Simulation summary

| Crystal | Space group | Theory | Result |
|---|---|---|---|
| scandium vanadate | P2/c | r²SCAN | polaron mass for electrons 13 m_0 |
| AgBS2 | P21 | r²SCAN | polaron mass for electrons 2.5 m_0; hole effective mass including the polaron correction 2.6 m_0 |
| C4H8BNaO4 | C2/c | r2SCAN+rVV10 and r2SCAN | polaron mass for electrons 4.0 m_0 |
| phosphorus oxynitride | I212121 | r²SCAN | polaron mass for electrons 1.1 m_0; hole effective mass including the polaron correction 4.4 m_0 |
| 3R β-CuSCN | R3m | r²SCAN | polaron mass for electrons 2.1 m_0; hole effective mass including the polaron correction 1.0 m_0 |
| Zr3Ni4Bi4 | I-42m | r²SCAN | polaron mass for electrons 0.73 m_0 |
| MgAl2Se4 | I-4 | r2SCAN+rVV10 and r2SCAN | polaron mass for electrons 0.46 m_0 |
| Ge3Sb4O12 | I-43d | r²SCAN | polaron mass for electrons 3.9 m_0; hole effective mass including the polaron correction 12 m_0 |
| magnesium cobalt sulfide | Fd-3m | r²SCAN | polaron mass for electrons 0.84 m_0; hole effective mass including the polaron correction 2.7 m_0 |
| tungsten dinitride | Fd-3m | r²SCAN | polaron mass for electrons 0.27 m_0; hole effective mass including the polaron correction 0.62 m_0 |
| YSc(BO3)2 | R-3 | r²SCAN | polaron mass for electrons 5.9 m_0 |
| B2SeS2 | I41md | r²SCAN | polaron mass for electrons 0.57 m_0 |
| Sr2CaMoN4 | Pmn21 | r²SCAN | polaron mass for electrons 3.7 m_0 |
| SnGeOF2 | C2/m | r2SCAN+rVV10 and r2SCAN | polaron mass for electrons 3.0 m_0 |
| SrTeSe2 | Pmn21 | r2SCAN+rVV10 and r2SCAN | polaron mass for electrons 0.61 m_0 |
| orthorhombic ZnSnN2 | Pna21 | r²SCAN | polaron mass for electrons 0.088 m_0 |
| Y2Hf2O5Se2 | I4/mmm | r²SCAN | polaron mass for electrons 1.2 m_0 |
| LaScMoO6 | P312 | r²SCAN | polaron mass for electrons 14 m_0 |
| YAgTeSe | P21 | r2SCAN+rVV10 and r2SCAN | polaron mass for electrons 0.66 m_0 |
| BaCa(O2)2 | P-1 | r²SCAN | polaron mass for electrons 1.8 m_0 |
| Sb4Se3S3 | P21/m | r2SCAN+rVV10 and r2SCAN | polaron mass for electrons 0.66 m_0 |
| SbB2O4F | P32 | r²SCAN | polaron mass for electrons 11 m_0 |
| Ba3TaAs3O | Pnma | r2SCAN+rVV10 and r2SCAN | polaron mass for electrons 1.1 m_0 |
| ullmannite-type BiIrS | - | r²SCAN | polaron mass for electrons 0.53 m_0 |
| CaLaGa3OS6 | P21 | r²SCAN | polaron mass for electrons 0.98 m_0 |
| La3ScO6 | R-3 | r²SCAN | polaron mass for electrons 1.3 m_0 |
| tialite (aluminium titanate) | - | r²SCAN | polaron mass for electrons 8.6 m_0 |
| Li2NiO3 | C2/m | r2SCAN+U | polaron mass for electrons 2.8 m_0; hole effective mass including the polaron correction 3.9 m_0 |
| TiSn3O8 | Immm | r²SCAN | polaron mass for electrons 2.6 m_0 |
| hexagonal bismuth(III) phosphate | P3121 | r²SCAN | polaron mass for electrons 4.7 m_0 |
| SrTaO2N | Cc | r²SCAN | polaron mass for electrons 0.81 m_0; hole effective mass including the polaron correction 2.2 m_0 |
| La2Te4O11 | C2/c | r²SCAN | polaron mass for electrons 7.6 m_0; hole effective mass including the polaron correction 7.2 m_0 |